First-principles data

r2SCAN-D4//ωB97X-D3(BJ) (ωB97X-V for some structures) predicts that the gas-phase reaction Ru(C6H6) + Si(OH)(NH2)3 → RuH(OSi(NH2)3)(C6H6) (second reactant: a molecular model of a silanol on nitride; surface modeled: silicon nitride) (remark: not checked against measurements; another of the model's groups binds in the highest saddle, which may lie too low) has an activation enthalpy at 298 K (from separated reactants, singlet path) of -99.0 kJ/mol.
rev-vdW-DF2 gives the reaction C2* → 2 C* on Al-terminated γ-TiAl(110) (remark: the saddle has no imaginary mode on a rigid slab; the surface itself rearranges; the barrier may be too low, as DFT didn't follow the whole path) a C-C distance in the transition state (breaking bond) of 2.30 Å, a net Bader charge on the adsorbate in the transition state of -4.36 e and a zero-point correction to the forward barrier of -0.05 eV.
r2SCAN gives polar orthorhombic (Pca21) HfO2 with Al on 12.5% of the cation sites and compensating vacancies on 3.12% of the O sites ((001) film at 0% biaxial strain, one quasi-random Hf28Al4O62 cell) (remark: not checked against measurements; a more distorted form of the stress-free polar phase is lower) a mean static permittivity (at fixed strain) of 24.1, a static permittivity normal to the film (at fixed strain) of 29.0, a mean optical permittivity of 4.46, a static permittivity along the long axis a (at fixed strain) of 19.2, a static permittivity along b (at fixed strain) of 24.2 and a static permittivity along the polar axis c (at fixed strain) of 29.0.
r2SCAN gives Mo-terminated A15 Mo3Si(111) with a flat, clean surface (primitive surface cell) a relaxation of the top interlayer spacing (negative if it contracts) of -14.7 %.
r2SCAN+rVV10//rev-vdW-DF2 gives the reaction Ru(Me-amd)(CO)* → Ru(CO)* + Me-amd* on Al-terminated RuAl(100) (Me-amd: N,N'-dimethylacetamidinate) (remark: the same calculation in rev-vdW-DF2 missed its lab check) an activation barrier from the adsorbed reactant of 0.83 eV.
RPBE//rev-vdW-DF2 gives the reaction Ti(NH)Br4* → TiBr4* + NH* on N/Ti-terminated TiN(100) an activation barrier from the adsorbed reactant of 2.20 eV.
r2SCAN predicts that an O atom (bonded to 4 Zn; 2.95 Å from the defect) at an O vacancy holding one H (charge -1; as H on metal; the missing O was bonded to 2 In and 2 Zn; nearest metals In at 1.6 Å, In at 1.9 Å, In at 2.5 Å, Zn at 2.5 Å and Zn at 2.8 Å) in amorphous In-Ga-Zn oxide (In:Ga:Zn = 5:1:6) (remark: not checked against measurements; a learned potential made the glass; it may ionize in a larger cell; metals trap two of the electrons, and in HSE06 such forms are almost never as stable as charge +1; includes a lasting rearrangement of the glass; without the cell's charged background, about 0.2 eV higher per unit of positive charge; with the core hole its sign may differ) has an initial-state O 1s binding-energy shift (relative to its element's mean in the defect-free film) of -0.09 eV and an initial-state O 1s binding-energy shift (relative to the same atom without the defect) of 0.01 eV.
rev-vdW-DF2//r2SCAN+rVV10 gives the reaction O-H* + MoCl5 → O-MoCl4* + HCl at a full inhibitor layer of ethanol (bound by EtOH + OH* → C2H5O* + H2O; 3.4 per nm²), less one molecule per cell, on amorphous SiO<sub>2</sub> with 4.1 OH/nm² (simulation cell cross-section 1.45 nm²) (remark: not checked against measurements; from a constrained structure, not a true saddle; one patch of a glass that a learned potential made; the slab has a lower form) a transition-state energy (relative to the separated reactants) of -0.25 eV, an activation barrier (from the adsorbed state) of 0.69 eV and a shift of the transition-state energy by the inhibitor (inhibited less uninhibited surface, each at its best site) of 0.06 eV.